First-principles data

We ran r2SCAN+rVV10 on the etch step F2(g) → F (on the site's own Si and its neighbour Si) + F (on the site's own Si), with the surface's Si-Si parted (the first reaction of F2 near the Si-Si back bond of (*Si)(*SiF)SiF2; once the site has reacted with 1 F2) on slab of Si(110) whose top-layer atoms are each capped with one F (A_cell = 1.25 nm²) and found that its change in zero-point energy from the adsorbed reactant to the transition state is -0.02 eV, its ZPE correction to the transition-state energy relative to the separated reactants is 0.00 eV, its zero-point energy correction to the adsorption energy prior to reaction is 0.02 eV and its change in zero-point energy from the separated reactants to the product is 0.09 eV. When the reaction NMe2* + H* → HNMe2 (ligand's removal by adsorbed hydrogen; following HNMe2 → NMe2* + H*) on bare Co(0001) (0.84 nm² cell) is calculated with r2SCAN+rVV10, the zero-point energy correction to the activation energy is -0.02 eV and the ZPE correction to the reaction energy, with separated products as the final state is 0.14 eV. We ran r2SCAN+rVV10 on the etch step (*O)3Si(CH3) + HF(g) + H2O(g) → (*O)3SiF + CH4(g) + H2O(g) (HF replacing CH3, with H2O as the proton's relay) on α-cristobalite SiO2(101) with 4.9 × 10¹⁴ Si-CH3 cm⁻² (A_cell = 1.63 nm²) and found that its change in zero-point energy from the adsorbed reactant to the transition state is -0.06 eV, its ZPE correction to the transition-state energy relative to the separated reactants is 0.11 eV, its vibrational zero-point term in the energy of co-adsorption of both unreacted molecules is 0.17 eV and its zero-point contribution to ΔE_rxn from separated reactants to separated products is 0.04 eV. When the reaction O-H* + O-Si(SiCl3)Cl2* → (O)2Si(SiCl3)Cl* + HCl (later ligand exchange; following O-H* + Si2Cl6 → O-Si(SiCl3)Cl2* + HCl; the grafted Si is bonded to one OH of the surface; SiCl3 = trichlorosilyl) on hydroxylated m-HfO2(-111) slab carrying 2.3 terminal OH and 2.3 bridging OH groups per square nanometre (A_cell = 1.31 nm²) is calculated with r2SCAN+rVV10 (remark: a surface group had already gained or lost an atom, unlike in the equation; the saddle covers only part of the step; the starting fragment isn't quite the equation's), the ZPE correction to the activation barrier is -0.14 eV. We ran r2SCAN+rVV10 on the etch step (*Ge)(*GeH)2GeH + H2(g) → (*GeH)2GeH2 + *GeH (H2 breaking the Ge-Ge back bond) on slab of Ge(110) whose top-layer atoms are each capped with one H (A_cell = 1.36 nm²) and found that its change in zero-point energy from the adsorbed reactant to the transition state is 0.03 eV, its ZPE correction to the transition-state energy relative to the separated reactants is 0.06 eV, its zero-point energy correction to the adsorption energy prior to reaction is 0.03 eV and its change in zero-point energy from the separated reactants to the product is 0.13 eV. When the reaction O-H* + ZrCp(NMe2)3 → O-Zr(C5H5)(NMe2)2* + HNMe2 (first ligand exchange) on hydroxylated m-ZrO2 ((-111)) with surface densities of 2.3 terminal OH, 2.3 bridging OH and 2.3 H2O per nm² (in-plane supercell area 1.33 nm²) is calculated with r2SCAN+rVV10, the difference in zero-point energy between the transition state and the adsorbed state is -0.02 eV, the zero-point energy correction to the transition-state energy relative to the separated reactants is -0.01 eV, the ZPE correction to the adsorption energy of the unreacted adsorbed state is 0.01 eV and the zero-point vibrational energy (ZPVE) correction to the reaction energy between separated reactants and separated products is 0.01 eV. We ran r2SCAN+rVV10 on the ligand transfer F* + HBr → Br* + HF, which hands Br to a top Zr atom (originally bonded to 6 F) on ZrF4 (β polymorph), (100) surface (1.54 nm² slab cell) and found that its ZPVE correction to the activation barrier from the adsorbed state is -0.05 eV, its zero-point energy correction to the transition-state energy, relative to the separated reactants is 0.01 eV, its ZPE correction to the adsorption energy before reaction is 0.06 eV and its zero-point vibrational energy correction to the overall reaction energy, separated reactants to separated products is 0.06 eV.